Computed values

Q: What does r2SCAN+D4 give for the (0001) surface of Bi3SeS2 (P-3m1)?
A: The work function Φ is 4.98 eV.

Task: estimate the diffusion Monte Carlo on cohesion (with LDA's fixed nodes, against r2SCAN+rVV10) result for Li2CaI4 (C2/m).
Answer: DMC correction to the cohesive energy -0.05 eV/atom

Q: What does r2SCAN give for tetragonal MgGa<sub>2</sub>SnN<sub>4</sub> (I-42m)?
A: The ρ is 5.59 g/cc, the energy above the convex hull of competing phases is 44 meV atom⁻¹ and the atomization energy per atom is 4.26 eV/atom.

Q: What does HSE06 give for rhombohedral alite (Ca<sub>3</sub>SiO<sub>5</sub>)?
A: The calculated direct band gap is 4.82 eV.